Calculated properties

Calculations on La/F co-doped o-Hf$_{0.5}$Zr$_{0.5}$O$_{2}$ (nonpolar Pbcn, La on 6.25% of cation sites, F on 3.12% of anion sites) (stress-free, one quasi-random Hf15Zr15La2O62F2 cell) with r2SCAN+rVV10 (remark: not checked against measurements) yield a smallest of the three pseudocubic lattice parameters of 5.024 angstrom, a b$_{pc}$ (a$_{pc}$ ≤ b$_{pc}$ ≤ c$_{pc}$) of 5.217 angstrom and a longest pseudocubic lattice parameter of 5.683 angstrom.
Calculations on tetragonal (P42/nmc) ZrO2 with Ba on 3.12% of the cation sites and Nb on 6.25% of the cation sites (stress-free, one quasi-random Zr29Nb2BaO64 cell) with r2SCAN+rVV10 (remark: not checked against measurements; the tetragonal cell is distorted, and is tetragonal only on average) yield a smallest of the three pseudocubic lattice parameters of 5.101 angstrom, a b$_{pc}$ (a$_{pc}$ ≤ b$_{pc}$ ≤ c$_{pc}$) of 5.116 angstrom and a longest pseudocubic lattice parameter of 5.234 angstrom.
Calculations on t-phase HfO$_{2}$ (P42/nmc) with 6.25% Y (cation-site basis) and 1.56% compensating O vacancies (O-site basis) (clamped to the polar phase's (111) plane at -2% biaxial strain, in its own lowest orientation, one quasi-random Hf30Y2O63 cell) with r²SCAN (remark: not checked against measurements; the tetragonal cell is distorted, and is tetragonal only on average) yield a smallest of the three pseudocubic lattice parameters of 5.082 angstrom, a b$_{pc}$ (a$_{pc}$ ≤ b$_{pc}$ ≤ c$_{pc}$) of 5.104 angstrom and a longest pseudocubic lattice parameter of 5.239 angstrom.
With r2SCAN+rVV10, we obtain for monoclinic (P21/c) HfO2 with Si on 6.25% of the cation sites and Ce on 6.25% of the cation sites (stress-free, one quasi-random Hf28Si2Ce2O64 cell) (remark: not checked against measurements) a smallest of the three pseudocubic lattice parameters of 5.115 angstrom, a b$_{pc}$ (a$_{pc}$ ≤ b$_{pc}$ ≤ c$_{pc}$) of 5.118 angstrom and a longest pseudocubic lattice parameter of 5.358 angstrom.
With r²SCAN, we obtain for orthorhombic HfO$_{2}$ (Pbcn, nonpolar) with cation substitution levels of 6.25% Y and 3.12% Ti and a compensating O-site vacancy fraction of 1.56% (stress-free, one quasi-random Hf29Y2TiO63 cell) (remark: not checked against measurements) a smallest of the three pseudocubic lattice parameters of 4.935 angstrom, a b$_{pc}$ (a$_{pc}$ ≤ b$_{pc}$ ≤ c$_{pc}$) of 5.238 angstrom and a longest pseudocubic lattice parameter of 5.732 angstrom.
With r2SCAN+rVV10, we obtain for La-doped m-Hf$_{0.5}$Zr$_{0.5}$O$_{2}$ (P21/c), 6.25 cat% La, with 1.56% compensating O vacancies (clamped to the polar phase's (111) plane at +1% biaxial strain, in its own lowest orientation, one quasi-random Hf15Zr15La2O63 cell) (remark: not checked against measurements) a smallest of the three pseudocubic lattice parameters of 4.971 angstrom, a b$_{pc}$ (a$_{pc}$ ≤ b$_{pc}$ ≤ c$_{pc}$) of 5.122 angstrom and a longest pseudocubic lattice parameter of 5.320 angstrom.
With GGA-PBEsol, we obtain for t-phase HfO$_{2}$ (P42/nmc) with 12.5% Sc (cation-site basis) and 3.12% compensating O vacancies (O-site basis) (clamped to the polar phase's (111) plane at 0% biaxial strain, in its own lowest orientation, one quasi-random Hf28Sc4O62 cell) (remark: not checked against measurements; the tetragonal cell is distorted, and is tetragonal only on average) a smallest of the three pseudocubic lattice parameters of 5.062 angstrom, a b$_{pc}$ (a$_{pc}$ ≤ b$_{pc}$ ≤ c$_{pc}$) of 5.065 angstrom and a longest pseudocubic lattice parameter of 5.141 angstrom.
With GGA-PBEsol, we obtain for antipolar Pbca-HfO$_{2}$ with 6.25% of the host cations replaced by neodymium and 1.56% of the oxygen sites left vacant to compensate (stress-free, one quasi-random Hf30Nd2O63 cell) (remark: not checked against measurements) a smallest of the three pseudocubic lattice parameters of 5.035 angstrom, a b$_{pc}$ (a$_{pc}$ ≤ b$_{pc}$ ≤ c$_{pc}$) of 5.082 angstrom and a longest pseudocubic lattice parameter of 5.240 angstrom.
With r²SCAN, we obtain for Ge-doped t-ZrO$_{2}$ (P42/nmc) with 3.12% cation substitution and 3.12% of O sites vacant, the vacancies left uncompensated (stress-free, one quasi-random Zr31GeO62 cell) (remark: not checked against measurements) a smallest of the three pseudocubic lattice parameters of 5.093 angstrom, a b$_{pc}$ (a$_{pc}$ ≤ b$_{pc}$ ≤ c$_{pc}$) of 5.093 angstrom and a longest pseudocubic lattice parameter of 5.219 angstrom.
With r²SCAN, we obtain for Mg-doped m-Hf$_{0.5}$Zr$_{0.5}$O$_{2}$ (P21/c), 3.12 cat% Mg, with 1.56% compensating O vacancies (clamped to the polar phase's (001) plane at +2% biaxial strain, in its own lowest orientation, one quasi-random Zr16Hf15MgO63 cell) (remark: not checked against measurements) a smallest of the three pseudocubic lattice parameters of 5.148 angstrom, a b$_{pc}$ (a$_{pc}$ ≤ b$_{pc}$ ≤ c$_{pc}$) of 5.150 angstrom and a longest pseudocubic lattice parameter of 5.363 angstrom.
With GGA-PBEsol, we obtain for tetragonal (P42/nmc) Hf0.5Zr0.5O2 with Gd on 6.25% of the cation sites and F on 3.12% of the anion sites (stress-free, one quasi-random Hf15Zr15Gd2O62F2 cell) (remark: not checked against measurements) a smallest of the three pseudocubic lattice parameters of 5.083 angstrom, a b$_{pc}$ (a$_{pc}$ ≤ b$_{pc}$ ≤ c$_{pc}$) of 5.094 angstrom and a longest pseudocubic lattice parameter of 5.190 angstrom.
With r2SCAN+rVV10, we obtain for the tetragonal P42/nmc phase of ZrO$_{2}$ with 6.25% of its cations replaced by La, one adjacent cation plane after another along the c axis of the polar phase, and 1.56% of its O atoms removed for charge neutrality (stress-free, Zr30La2O63 cell) (remark: not checked against measurements) a smallest of the three pseudocubic lattice parameters of 5.119 angstrom, a b$_{pc}$ (a$_{pc}$ ≤ b$_{pc}$ ≤ c$_{pc}$) of 5.123 angstrom and a longest pseudocubic lattice parameter of 5.206 angstrom.
With DFT-LDA, we obtain for t-phase Hf$_{0.5}$Zr$_{0.5}$O$_{2}$ (P42/nmc) with 6.25% Sb (cation-site basis) and 1.56% compensating O vacancies (O-site basis) (stress-free, one quasi-random Hf15Zr15Sb2O63 cell) (remark: not checked against measurements; the tetragonal cell is distorted, and is tetragonal only on average) a smallest of the three pseudocubic lattice parameters of 5.042 angstrom, a b$_{pc}$ (a$_{pc}$ ≤ b$_{pc}$ ≤ c$_{pc}$) of 5.047 angstrom and a longest pseudocubic lattice parameter of 5.141 angstrom.
Calculations on antipolar o-HfO$_{2}$ (Pbca) doped with 12.5 cat.% Nb and with N on 6.25% of the anion sites (stress-free, one quasi-random Hf28Nb4O60N4 cell) with r²SCAN (remark: not checked against measurements) yield a smallest of the three pseudocubic lattice parameters of 4.989 angstrom, a b$_{pc}$ (a$_{pc}$ ≤ b$_{pc}$ ≤ c$_{pc}$) of 5.055 angstrom and a longest pseudocubic lattice parameter of 5.220 angstrom.
Calculations on Sn-doped t-Hf$_{0.5}$Zr$_{0.5}$O$_{2}$ (P42/nmc) with 6.25% cation substitution and 1.56% of O sites vacant, the vacancies left uncompensated (stress-free, one quasi-random Hf15Zr15Sn2O63 cell) with r²SCAN (remark: not checked against measurements) yield a smallest of the three pseudocubic lattice parameters of 5.082 angstrom, a b$_{pc}$ (a$_{pc}$ ≤ b$_{pc}$ ≤ c$_{pc}$) of 5.083 angstrom and a longest pseudocubic lattice parameter of 5.237 angstrom.
With r²SCAN, we obtain for tetragonal (P42/nmc) ZrO2 with B on 6.25% of the cation sites and compensating vacancies on 1.56% of the O sites (stress-free, one quasi-random Zr30B2O63 cell) (remark: not checked against measurements; the tetragonal cell is distorted, and is tetragonal only on average) a smallest of the three pseudocubic lattice parameters of 5.107 angstrom, a b$_{pc}$ (a$_{pc}$ ≤ b$_{pc}$ ≤ c$_{pc}$) of 5.107 angstrom and a longest pseudocubic lattice parameter of 5.190 angstrom.
Calculations on t-phase HfO$_{2}$ (P42/nmc) with 3.12% Mg (cation-site basis) and 1.56% compensating O vacancies (O-site basis) (clamped to the polar phase's (111) plane at -2% biaxial strain, in its own lowest orientation, one quasi-random Hf31MgO63 cell) with r2SCAN+rVV10 (remark: not checked against measurements; the tetragonal cell is distorted, and is tetragonal only on average) yield a smallest of the three pseudocubic lattice parameters of 5.050 angstrom, a b$_{pc}$ (a$_{pc}$ ≤ b$_{pc}$ ≤ c$_{pc}$) of 5.053 angstrom and a longest pseudocubic lattice parameter of 5.150 angstrom.
With DFT-LDA, we obtain for antipolar Pbca-ZrO$_{2}$ with 6.25% of the host cations replaced by gadolinium and 1.56% of the oxygen sites left vacant to compensate (clamped to the polar phase's (111) plane at +2% biaxial strain, in its own lowest orientation, one quasi-random Zr30Gd2O63 cell) (remark: not checked against measurements) a smallest of the three pseudocubic lattice parameters of 5.059 angstrom, a b$_{pc}$ (a$_{pc}$ ≤ b$_{pc}$ ≤ c$_{pc}$) of 5.101 angstrom and a longest pseudocubic lattice parameter of 5.252 angstrom.
Calculations on HfO$_{2}$ with the monoclinic P21/c structure and dual cation substitution by Lu (6.25%) and Ta (6.25%) (stress-free, one quasi-random Hf28Lu2Ta2O64 cell) with DFT-LDA (remark: not checked against measurements) yield a smallest of the three pseudocubic lattice parameters of 5.051 angstrom, a b$_{pc}$ (a$_{pc}$ ≤ b$_{pc}$ ≤ c$_{pc}$) of 5.146 angstrom and a longest pseudocubic lattice parameter of 5.214 angstrom.
With GGA-PBEsol, we obtain for P21/c-phase Hf$_{0.5}$Zr$_{0.5}$O$_{2}$ doped with scandium (6.25% of cations), with oxygen vacancies on 1.56% of oxygen sites for charge compensation and on another 3.12% without compensation (stress-free, one quasi-random Hf15Zr15Sc2O61 cell) (remark: not checked against measurements) a smallest of the three pseudocubic lattice parameters of 5.113 angstrom, a b$_{pc}$ (a$_{pc}$ ≤ b$_{pc}$ ≤ c$_{pc}$) of 5.185 angstrom and a longest pseudocubic lattice parameter of 5.265 angstrom.
With r²SCAN, we obtain for tetragonal (P42/nmc) HfO2 with V on 12.5% of the cation sites and N on 6.25% of the anion sites (stress-free, one quasi-random Hf28V4O60N4 cell) (remark: not checked against measurements; the tetragonal cell is distorted, and is tetragonal only on average) a smallest of the three pseudocubic lattice parameters of 5.035 angstrom, a b$_{pc}$ (a$_{pc}$ ≤ b$_{pc}$ ≤ c$_{pc}$) of 5.038 angstrom and a longest pseudocubic lattice parameter of 5.264 angstrom.
Calculations on tetragonal (P42/nmc) HfO2 with Sr on 6.25% of the cation sites and compensating vacancies on 3.12% of the O sites, with the dopants filling adjacent cation planes in turn, normal to the polar phase's c axis (stress-free, Hf30Sr2O62 cell) with r2SCAN+rVV10 (remark: not checked against measurements; the tetragonal cell is distorted, and is tetragonal only on average) yield a smallest of the three pseudocubic lattice parameters of 5.095 angstrom, a b$_{pc}$ (a$_{pc}$ ≤ b$_{pc}$ ≤ c$_{pc}$) of 5.108 angstrom and a longest pseudocubic lattice parameter of 5.146 angstrom.
Calculations on tetragonal (P42/nmc) Hf$_{0.5}$Zr$_{0.5}$O$_{2}$ co-doped with Al on 6.25% and Sc on 6.25% of the cation sites, with compensating vacancies on 3.12% of the O sites (stress-free, one quasi-random Hf14Zr14Al2Sc2O62 cell) with r2SCAN+rVV10 (remark: not checked against measurements; the tetragonal cell is distorted, and is tetragonal only on average) yield a smallest of the three pseudocubic lattice parameters of 5.061 angstrom, a b$_{pc}$ (a$_{pc}$ ≤ b$_{pc}$ ≤ c$_{pc}$) of 5.079 angstrom and a longest pseudocubic lattice parameter of 5.142 angstrom.
Calculations on t-phase Hf$_{0.5}$Zr$_{0.5}$O$_{2}$ (P42/nmc) with 3.12% Cd (cation-site basis) and 1.56% compensating O vacancies (O-site basis) (stress-free, one quasi-random Zr16Hf15CdO63 cell) with r²SCAN (remark: not checked against measurements) yield a smallest of the three pseudocubic lattice parameters of 5.085 angstrom, a b$_{pc}$ (a$_{pc}$ ≤ b$_{pc}$ ≤ c$_{pc}$) of 5.086 angstrom and a longest pseudocubic lattice parameter of 5.207 angstrom.